Simulation summary

Formula & Space group & Case & Theory & Remark & Magnetization M [Bohr magnetons per atom] \\
\hline
Rb2MnI6 & Fm-3m & - & MS0 & - & 0.3 \\
Ga$_2$Mn$_2$Sn(0001) surface & P$\bar{3}$m1 & t$_{film}$ = 14.9 Å & optPBE-vdW & - & 1.2 \\
MoS$_3$SeV & Cm & - & SOGGA11 & - & 0.1 \\
Fe$_8$Zn(110) surface & I4/mmm & t$_{film}$ = 11.9 Å & HISS & - & 2.7 \\
F$_6$NiRh & R$\bar{3}$ & - & r2SCAN & - & 0.4 \\
MnFeZnAl & Pmmm & - & HSE06 & - & 1.7 \\
Co$_3$Si & I4/mmm & - & PBEsol & - & 0.9 \\
CoGaMn(110) surface & I4mm & t$_{film}$ = 4.2 Å & r2SCAN & - & 1.7 \\
Ni$_3$Pt(100) surface & I4/mmm & t$_{film}$ = 5.4 Å & PBEsol & - & 0.7 \\
MgLa2IrO6 & P21/c & (010) surface, 5.6 Å film & HISS & - & 0.1 \\
potassium trifluoromanganate(100) surface & P2$_1$/m & t$_{film}$ = 8.8 Å & LDA+U & not the ground state & 1.0 \\
Co$_4$IrRh$_2$ & C2/m & - & HSE06 & - & 1.5 \\
NbFe2In & Fm-3m & (110) surface, 4.3 Å film & r2SCAN+SOC & - & 1.1 \\
vanadium(IV) selenide & P6$_3$/mmc & - & HSE06+D3(BJ) & - & 0.4 \\
Co$_2$Ta & Fd$\bar{3}$m & - & PBEsol & - & 0.2 \\
Ni$_7$Pd$_3$ & C2/m & - & HSE06 & doubtful: the cells may be in different spin or electronic states, so their differences needn't come from the stated change & 0.7 \\
Ge$_3$Mn$_2$PdSc$_3$(010) surface & Amm2 & t$_{film}$ = 11.3 Å & r2SCAN & not the ground state & 0.9 \\
F$_6$RhZn(10$\bar{1}$0) surface & R$\bar{3}$ & t$_{film}$ = 4.3 Å & r2SCAN & - & 0.1 \\
IrLaO$_6$Rh & P312 & - & SOGGA & not the ground state & 0.3 \\
Au$_3$Mg$_2$Ti(101) surface & P4/mmm & t$_{film}$ = 6.0 Å & LDA & - & 0.2 \\
Mn3Fe2Ge3 & P63/mcm & - & rMS-RPBEl & - & 1.6 \\
Co$_3$Fe$_2$ & - & film, in (0001) orientation,, t$_{film}$ ≈ 8 Å, surface ∥ parent {111}_cubic, outermost Co → Pd & r2SCAN & - & 2.0 \\
CuFe$_4$Rh$_5$(101) surface & P4/mmm & t$_{film}$ = 11.7 Å & PBEsol & - & 1.8 \\
Al$_2$FeMn & - & film, in (110) orientation,, approx. thickness 8 Å, Co instead of the outermost Fe & r2SCAN & - & 1.2 \\
CoCu$_2$Ni$_3$ & P$\bar{3}$m1 & - & PBEsol & - & 0.5 \\
CuGeU(11$\bar{2}$0) surface & P$\bar{6}$m2 & t$_{film}$ = 4.1 Å & r2SCAN & - & 1.0 \\
CrI$_6$TlV & P312 & - & TASK & - & 0.7 \\
Cu$_2$Ni$_3$(10$\bar{1}$1) surface & R$\bar{3}$m & t$_{film}$ = 6.4 Å & optB88-vdW & - & 0.4 \\
Cl$_3$CoK & P6$_3$/mmc & - & vdW-DF2 & - & 0.6 \\
Au$_3$Mn & - & film, in (100) orientation,, approx. thickness 8 Å, Cu instead of the outermost Au & r2SCAN & - & 1.1 \\
Co$_2$PtSi$_2$(100) surface & P4/mbm & t$_{film}$ = 6.6 Å & HSE06 & - & 0.5 \\
CoPdNi2 & P4/mmm & (110) surface, 3.6 Å film & r2SCAN & - & 1.0 \\